Calculated properties

monoclinic hafnium dioxide, interstitial titanium atom, spin state with total moment 1 μB for defect charge -1 and 0 μB for defect charge -2 by DD-r²SCAN + one-dimensional multiphonon theory with HSE06 coupling (remark: such values missed their lab check badly, and real capture can be far faster) → direct multiphonon electron capture cross-section at 300 K, charge state -1 1e-16 cm²
beta-Si3N4 (P63/m), Zn on Si's site, net spin 2 μB at charge 0 and 1 μB at charge -1 by r²SCAN + one-dimensional multiphonon theory with HSE06 coupling (remark: from an extrapolated curve; near or past the s-wave limit, so it only shows fast capture; such values missed their lab check badly, and real capture can be far faster) → direct multiphonon hole capture cross-section at 300 K, charge state -1 6.2e-13 cm²
4H-carborundum, scandium-on-silicon substitution, quasi-cubic Si site, spin moment 1 μB in charge state 0 and 0 μB in charge state -1 by HISS + one-dimensional multiphonon theory with HSE06 coupling (remark: from an extrapolated curve; near or past the s-wave limit, so it only shows fast capture; such values missed their lab check badly, and real capture can be far faster) → direct multiphonon hole capture cross-section at 300 K, charge state -1 1e-13 cm²
indium gallium zinc oxide (P2/m), vacancy–vacancy complex (V_{Ga}–V_{O}), cation-ordered structure, O site coordinated by 2 Ga + 2 Zn (mean distance 1.99 Å), total magnetic moment 2 μB for q = +1 and 1 μB for q = 0 by DD-r²SCAN + one-dimensional multiphonon theory with HSE06 coupling (remark: one charge is never the lowest (negative U); from an extrapolated curve; other routes probably dominate; depends on where the coupling is taken; such values missed their lab check badly, and real capture can be far faster) → direct multiphonon electron capture cross-section at 300 K, charge state +1 2.9e-18 cm²
elemental silicon, vacancy–lithium complex (V_{Si}–Li_{i}), spin state with total moment 2 μB for defect charge +1 and 3 μB for defect charge 0 by r²SCAN + one-dimensional multiphonon theory with HSE06 coupling (remark: the spin is unsure; such values missed their lab check badly, and real capture can be far faster) → direct multiphonon hole capture cross-section at 300 K, charge state 0 1.1e-15 cm²
gallium mononitride, potassium-on-gallium substitution, spin state with total moment 1 μB for defect charge -1 and 0 μB for defect charge -2 by DD-r²SCAN + one-dimensional multiphonon theory with HSE06 coupling (remark: such values missed their lab check badly, and real capture can be far faster) → direct multiphonon electron capture cross-section at 300 K, charge state -1 1.5e-21 cm²
zincblende Si0.5Ge0.5, tantalum-on-silicon substitution, ordered-alloy cell, spin magnetization 0 μB with defect charge +1 and 1 μB with defect charge 0, defect charge +1 taken in a metastable atomic arrangement by HSE06 + one-dimensional multiphonon theory (remark: other routes probably dominate; such values missed their lab check badly, and real capture can be far faster) → direct multiphonon hole capture cross-section at 300 K, charge state 0 1.1e-19 cm², direct multiphonon hole capture cross-section at 150 K, charge state 0 9.7e-20 cm², direct multiphonon hole capture cross-section at 450 K, charge state 0 1.1e-19 cm², hole capture coefficient Cp at 300 K by direct multiphonon capture, initial charge state 0 1.8e-12 cm³/s, thermal activation energy of σp near 300 K, hole capture by the defect in charge state 0 0.00 eV
β-gallia, silver-on-gallium substitution, Ga site in a shell of 6 O, mean radius 2.00 Å, charge states -1 and -2 with net moments of 1 μB and 0 μB respectively by DD-r²SCAN + one-dimensional multiphonon theory with HSE06 coupling (remark: depends on where the coupling is taken; such values missed their lab check badly, and real capture can be far faster) → direct multiphonon electron capture cross-section at 300 K, charge state -1 7.3e-17 cm²
alpha-quartz SiO2 (P3221), interstitial H, net spin 1 μB at charge 0 and 0 μB at charge -1 by r²SCAN + one-dimensional multiphonon theory with HSE06 coupling (remark: one charge is never the lowest (negative U); near or past the s-wave limit, so it only shows fast capture; depends on where the coupling is taken; such values missed their lab check badly, and real capture can be far faster) → direct multiphonon electron capture cross-section at 300 K, charge state 0 2.8e-13 cm²